Calculated properties

- trigonal CdSiS (space group P3m1, No. 156): rev-vdW-DF2 E_form -0.1 eV per atom
- monoclinic Ag2CaI4 (space group C2/m, No. 12): LAK (remark: doubtful: it includes the strain energy of another functional's geometry) E_form -1.1 eV per atom
- trigonal Ag2C2N2TeSe (space group P3m1, No. 156): DFT (PBEsol) E_form 0.4 eV per atom
- monoclinic Sn4PbZnSe6 (space group C2/m, No. 12): DFT-LDA (remark: doubtful: it includes the strain energy of another functional's geometry) E_form -0.4 eV per atom
- triclinic C14H4Cl6N4 (space group P-1, No. 2): r2SCAN+D3(BJ) E_form 0.0 eV per atom
- triclinic CdHgV2O6 (space group P1, No. 1), P1-type order, 50% pairs of dissimilar atoms: AM05 (remark: doubtful: it includes the strain energy of another functional's geometry) E_form -1.8 eV per atom
- orthorhombic HfZr2TiN2 (space group Amm2, No. 38): SCAN E_form -1.4 eV per atom
- rhombohedral TiVO3 (space group R3c, No. 161): DFT (PBEsol) (remark: not the ground state; doubtful) E_form -2.7 eV per atom
- monoclinic Sc2GeSe (space group C2/c, No. 15): r2SCAN meta-GGA E_form -1.4 eV per atom
- trigonal In4Ga2N3As3 (space group P3m1, No. 156): HSE06 hybrid DFT (remark: doubtful: it includes the strain energy of another functional's geometry) E_form 0.1 eV per atom
- orthorhombic In4P2AsSb (space group Pmm2, No. 25): PET-OMat-S (machine-learned potential) E_form -0.2 eV per atom
- InGa3P2Sb2 (space group Cc): PET-OMat-S (machine-learned potential) E_form -0.2 eV per atom
- Co7Al (space group Fm-3m): AM05 E_form -0.1 eV per atom
- MnPd3Cu4 (space group Immm): MACE-MPA-0 (machine-learned potential) E_form -0.2 eV per atom
- monoclinic CoPtNi6Si8 (space group Pm, No. 6): MACE-MPA-0 (machine-learned potential) E_form -0.5 eV per atom
- orthorhombic Cs2CdSi (space group Cmcm, No. 63): PET-OMat-S (machine-learned potential) E_form 0.0 eV per atom
- Hf4N2AsS (space group P-6m2): DFT-LDA E_form -1.7 eV per atom
- tetragonal PbCdSn2S4 (space group I4/mmm, No. 139): WC (remark: doubtful: it includes the strain energy of another functional's geometry) E_form -0.5 eV per atom
- Pb2Zn2SSe3 (space group Cm): DFT-LDA (remark: doubtful: it includes the strain energy of another functional's geometry) E_form -0.5 eV per atom
- NbSnS4 (space group P2/m): rVV10 E_form -0.8 eV per atom
- tetragonal Cr4Fe2PtNi3 (space group P4mm, No. 99): MACE-MPA-0 (machine-learned potential) E_form 0.1 eV per atom
- hexagonal Hf4InC2As (space group P-6m2, No. 187): DFT (PBEsol) E_form -0.9 eV per atom
- tetragonal SrPbW2O8 (space group I-4, No. 82): DFT (PBEsol) E_form -2.3 eV per atom
- ScBi (space group Pm-3m): PET-OMat-S (machine-learned potential) E_form -0.4 eV per atom